| Crystal | Symmetry | System | Functional | Remark | Result |
|---|---|---|---|---|---|
| HfTiZr2O8 | Fmm2 | H substituting for O (4-fold site), 1 in 16 | r²SCAN+D3(BJ)-ATM | - | net spin magnetization integrated over the cell 1 μB |
| InScAlN3 | P3m1 | O substituting for N (next to 3 In and 3 Sc), 16.7% O | PBEsol | doubtful | net spin magnetization integrated over the cell 0.273 μB; maximum site-projected spin moment 0.070 μB |
| Cu<sub>2</sub>CdO<sub>4</sub> | I4<sub>1</sub>/amd | neutral Cd vacancy defect, 28-atom host supercell | PBE+D3(BJ) | - | net spin magnetization integrated over the cell 2 μB; maximum site-projected spin moment 0.335 μB |
| defect chalcopyrite ZnIn<sub>2</sub>Se<sub>4</sub> | - | neutral In vacancy defect (site 2 of 2), 35-atom supercell at -1% (001) epitaxial strain | PBEsol+D3(BJ) | - | net spin magnetization integrated over the cell 0.998 μB; maximum site-projected spin moment 0.130 μB |
| Na<sub>2</sub>Cu<sub>2</sub>TeO<sub>6</sub> | C2/m | neutral Cu vacancy defect, 33-atom host supercell | r²SCAN | - | net spin magnetization integrated over the cell 1 μB; maximum site-projected spin moment 0.659 μB |
| Cd<sub>3</sub>SSe<sub>2</sub> | Cm | P at the S position (site 1 of 2), 1 of 6 replaced | r²SCAN | doubtful: the moment doesn't fit the electron count, so bands are partly filled on this k-mesh | net spin magnetization integrated over the cell 0.849 μB; maximum site-projected spin moment 0.201 μB |
| wolframite-type NiWO<sub>4</sub> | - | Cr at the Ni position, 1 of 4 replaced | rSCAN | - | net spin magnetization integrated over the cell 8.001 μB; maximum site-projected spin moment 2.787 μB |
| ordered Hf<sub>0.75</sub>Zr<sub>0.25</sub>O<sub>2</sub> | I-42m | neutral Hf vacancy defect (site 1 of 2), 24-atom host supercell | PBEsol | doubtful: the moment doesn't fit the electron count, so bands are partly filled on this k-mesh | net spin magnetization integrated over the cell 1.768 μB; maximum site-projected spin moment 0.332 μB |
| SiO<sub>2</sub> | Pna2<sub>1</sub> | Sb at the Si position, 25% Sb-doped | PBEsol | - | net spin magnetization integrated over the cell 1 μB; maximum site-projected spin moment 0.217 μB |
| LiCr<sub>3</sub>O<sub>8</sub> | Pnnm | Be at the Li position, 1 of 4 replaced | r²SCAN | not the ground state | net spin magnetization integrated over the cell 13 μB; maximum site-projected spin moment 2.292 μB |
| WSeS | P-6m2 | neutral W vacancy (next to 3 S and 3 Se), 36-atom cell | PBEsol | doubtful | net spin magnetization integrated over the cell 0.218 μB; maximum site-projected spin moment 0.024 μB |
| ordered Sc<sub>0.5</sub>In<sub>0.5</sub>N | C2/m | C at the N position (next to 2 In and 4 Sc), 1 of 16 replaced | r²SCAN+D3(BJ)-ATM | doubtful | net spin magnetization integrated over the cell 1 μB |
| MgCoO2 | Pc | neutral Mg vacancy, 32-atom cell | r²SCAN | doubtful: the moment doesn't fit the electron count, so bands are partly filled on this k-mesh | net spin magnetization integrated over the cell 0.703 μB; maximum site-projected spin moment 2.544 μB |
| ordered InP<sub>0.5</sub>As<sub>0.5</sub> | P3m1 | neutral P-on-In antisite defect (next to 1 As and 3 P), 36-atom host supercell | PBEsol | doubtful | net spin magnetization integrated over the cell 0.247 μB; maximum site-projected spin moment 0.026 μB |
| PI<sub>3</sub> | R-3 | neutral F at an interstitial site, 32-atom host supercell | PBEsol+D3(BJ) | - | net spin magnetization integrated over the cell 1 μB; maximum site-projected spin moment 0.118 μB |
| Mg2CdZnO4 | P4/mmm | P substituting for O (next to 2 Cd and 4 Mg), 1 in 16 | PBEsol | doubtful | net spin magnetization integrated over the cell 0.259 μB; maximum site-projected spin moment 0.048 μB |
| HfSnS3Se | P3m1 | Br substituting for S (site 2 of 3), 1 in 12 | r²SCAN+D3(BJ) | doubtful: the moment doesn't fit the electron count, so bands are partly filled on this k-mesh | net spin magnetization integrated over the cell 0.540 μB; maximum site-projected spin moment 0.097 μB |
| GaAl<sub>5</sub>As<sub>6</sub> | Pmm2 | neutral As vacancy defect (site 1 of 4), 24-atom host supercell | PBE | doubtful: the moment doesn't fit the electron count, so bands are partly filled on this k-mesh | net spin magnetization integrated over the cell 0.888 μB; maximum site-projected spin moment 0.077 μB |
| InGaAlP<sub>3</sub> | Cm | neutral P vacancy defect (next to 1 Al, 1 Ga and 2 In), +1.6% biaxial strain in the (100) plane of the ordered structure, 36-atom supercell | PBEsol | doubtful | net spin magnetization integrated over the cell 0.441 μB; maximum site-projected spin moment 0.061 μB |
| Sr<sub>2</sub>Ca<sub>2</sub>SiGe | Pmn2<sub>1</sub> | Sc at the Ca position (next to 1 Ge and 3 Si), 1 of 8 replaced | PBEsol | doubtful | net spin magnetization integrated over the cell 0.396 μB; maximum site-projected spin moment 0.061 μB |
| ordered InP<sub>0.5</sub>Sb<sub>0.5</sub> | P3m1 | neutral P-on-In antisite defect (next to 1 P and 3 Sb), 36-atom host supercell | PBE | doubtful | net spin magnetization integrated over the cell 0.249 μB; maximum site-projected spin moment 0.033 μB |
| Ba3MgNb2O9 | P-3m1 | Ti substituting for Nb, 16.7% Ti | vdW-DF-cx | - | net spin magnetization integrated over the cell 0.982 μB; maximum site-projected spin moment 0.085 μB |
| Cd<sub>2</sub>TiSnO<sub>6</sub> | R3 | Al at the Sn position, 1 of 4 replaced | PBEsol | doubtful: the moment doesn't fit the electron count, so bands are partly filled on this k-mesh | net spin magnetization integrated over the cell 0.829 μB; maximum site-projected spin moment 0.072 μB |
| AlN | - | neutral Al vacancy defect, 48-atom supercell at +2.4% (0001) epitaxial strain | PBE+D3 | - | net spin magnetization integrated over the cell 3 μB; maximum site-projected spin moment 0.702 μB |